Calculated properties

- ZnIn₂Se₄ in I4̄, #82: PET-OMAD-S (machine-learned potential) formation energy -0.6 eV per atom